We ran DFT (PBEsol) on Pb substituting for In (Pb_In) in Mg7In2Ga2 (space group No. 12) (1/6 substitution) and found that its average DOS within approximately ±0.4 eV of the Fermi level is 0.369 states/eV per atom.
We ran HSE06+D3 on a sheet of TiSnPt2Se8 (space group No. 8) (3 layers thick) and found that its average distance from each atom to its closest neighbor is 2.521 Å, its thickness t measured between outermost atomic centres is 15.53 Å and its avg. interlayer spacing is 6.185 Å.
When the (110) surface plane of SrGeV2O8 (space group No. 12) (9.2 Å thick film) is calculated with HSE06 hybrid DFT, the ionization potential (IP) is 9.3 eV.
We ran r2SCAN meta-GGA on SnGe7 (space group No. 115) and found that its a is 4.098 Å and its lattice constant c is 11.58 Å.